DFT results

crystal & method & remark & result \\
\hline
one Cl atom on free-standing graphene with a single C vacancy whose 3 rim atoms are replaced by N & transition-state theory on r2SCAN+rVV10 & not checked against measurements; bonds of the sheet break open; the atom probably desorbs more easily than it passes; rough, by a factor of ten or more; no tunnelling & lg(k_cross/s⁻¹) for the barrier through the sheet (from the landing site, 25 °C) -83.8; base-10 logarithm of the rate prefactor in s⁻¹ for passing through the sheet from the landing position, T = 25 °C 11.7; lg(k_cross/s⁻¹) for the barrier through the sheet (from the landing site, 400 °C) -30.5; base-10 logarithm of the rate prefactor in s⁻¹ for passing through the sheet from the landing position, T = 400 °C 11.8 \\
one Br atom on free-standing monolayer 1H-WS2 with two S vacancies, one in each face and as close as they can be & transition-state theory on RPBE-D3(0) on r2SCAN+rVV10 geometries & not checked against measurements; bonds of the sheet break open; new bonds form within the sheet; an electronic state is unsure; the atom probably desorbs more easily than it passes; rough, by a factor of ten or more; no tunnelling & lg(k_cross/s⁻¹) for the barrier through the sheet (from the landing site, 25 °C) -70.0; lg(k_cross/s⁻¹) for the barrier through the sheet (from the landing site, 400 °C) -24.1 \\